DFT results

Q: What does DFT (r2SCAN) give for FeZn (P4/mmm)?
A: The equilibrium crystal shape (ECS) elongation is 1.07, the equilibrium morphology flatness is 1, the surface energy weighted by Wulff facet area fractions is 1.824 J/m², the E_form (5 nm NP) is 0.170 eV atom⁻¹ and the degree of sphericity of the equilibrium crystal habit is 0.95.

Q: What does r2SCAN+rVV10 give for La2O2(SO4) (C2/c)?
A: The ΔE_f is -3.0 eV atom⁻¹.

Task: estimate the r2SCAN+rVV10 result for NaSn2Se3 (C2/m).
Answer: shear modulus 22 GPa and Young's modulus of elasticity 57 GPa

Q: What does hybrid DFT (HSE06) give for Sc16Ge15VO56 (R-3m)?
A: The calculated band gap E_g is 3.5 eV.

Q: What does DFT (r2SCAN) give for the (113) surface plane of Ca2MgIn8 (P4/mmm) (remark: on (113), nearest to In)?
A: The r2SCAN H2* dissociation barrier is 0.66 eV, the dissociative adsorption barrier of gas-phase H2 (r2SCAN) is 0.573 eV, the r2SCAN final-state (FS) energy of H2 split into neighbouring adsorbates is 0.33 eV and the r2SCAN TS energy for H2 dissociation relative to the gas-phase molecule and clean surface is 0.57 eV.

Task: estimate the DFT (r2SCAN) result for the (100) surface plane of Al4SiC4 (Pnma) (remark: may be polar).
Answer: surface energy 2.1 J/m²

Q: What does G0W0@r2SCAN give for NaPH2 (C2/c) (start: r²SCAN)?
A: The lowest direct QP gap from one-shot GW starting from r2SCAN is 4.27 eV and the minimum direct gap minus fundamental gap from G0W0 on top of r2SCAN is 0.12 eV.

Task: estimate the r2SCAN+rVV10 result for Bi4GeTe6S (P-3m1).
Answer: volume 32 Å3/atom